zirconium molybdenum carbide Zr<sub>2</sub>MoC [P-6m2] | BEEF-vdW | electronic DOS in a window of about ±0.2 eV centered on the Fermi energy 1.030 states/eV per atom
potassium sodium antimonide KNa<sub>2</sub>Sb [Fm-3m], biaxially strained by +1.6% in the (001) plane | PET-MAD-S 1.6 (machine-learned potential) | lattice thermal conductivity at 300 K, averaged over x, y and z 1.239 W m⁻¹ K⁻¹ | κ<sub>L</sub> perpendicular to c at 300 K 1.223 W m⁻¹ K⁻¹ | c-axis lattice thermal conductivity at 300 K 1.271 W m⁻¹ K⁻¹ | isotropic average of the lattice thermal conductivity tensor at 300 K in the absence of isotopic disorder 1.241 W m⁻¹ K⁻¹
SrH<sub>2</sub>PbO<sub>2</sub>BrCl [Cm], ε = +3% along [100], all other strain components zero | DFT (LDA) | calculated E<sub>g</sub> 3.04 eV
intermetallic CrMn<sub>2</sub>Ni [P4/mmm], ε = +1.5% along [100], all other strain components zero | optPBE-vdW (remark: doubtful) | net spin moment 1.10 μB per atom
intermetallic NbNiCo<sub>4</sub> [F-43m], using the NbRhCo<sub>4</sub> cell parameters | DFT-PBEsol | frequency of the lowest Γ-point optical mode (negative values denote imaginary frequencies) 80.18 cm-1
RuNi2Cu [P-6m2] | DFT-r2SCAN | frequency of the lowest Γ-point optical mode (negative values denote imaginary frequencies) 97.32 cm-1
LaLuCu<sub>2</sub>O<sub>2</sub>Te<sub>2</sub> [P4mm] | DFT-PBEsol | V/N 18.6 Å³/atom
RbK3In4Pb2Sn2 [I4mm, no. 107] | MACE-MPA-0 (machine-learned potential) | V/N 36.5 Å³/atom
ordered ScTe<sub>1.75</sub>Se<sub>0.25</sub> [P1] | DFT-HSE06 (remark: doubtful) | calculated E<sub>g</sub> 0.31 eV
yttrium nickel silicide YNiSi<sub>2</sub> [Amm2] | DFT-r2SCAN | frequency of the lowest Γ-point optical mode (negative values denote imaginary frequencies) 18.51 cm-1
CdTlGaSe<sub>2</sub>Te<sub>2</sub> [C2] | MACE-MPA-0 (machine-learned potential) | V/N 33.1 Å³/atom
KZn4Sb3 [P4/mmm] | DFT-r2SCAN | formation energy -0.21 eV per atom
PbGe2 [Imm2], on the lattice of SnGe2 | DFT-r2SCAN (remark: without LO-TO splitting) | ω<sub>max</sub>(Γ) 277 cm-1
LaSn3P4 [Pm-3m] | DFT (LDA) | V/N 22.5 Å³/atom
Al4PAs2Sb [R3m], at 3 GPa | PET-OMAD-S (machine-learned potential) | V/N 22.7 Å³/atom
HfGeO4 [I41/a], -1.2% biaxial strain in the (001) plane | DFT-HSE06 | calculated E<sub>g</sub> 6.34 eV